First-principles data

| compound | functional | work per unit area to separate the interface into two free surfaces [J/m^2] | shortest interatomic distance across the interface [Å] | interface dipole potential [eV] |
|---|---|---|---|---|
| R-3c GaBO3(10-14) on F-43m BAs(110) | r2SCAN+rVV10 | 1.83 | 1.43 | -0.22 |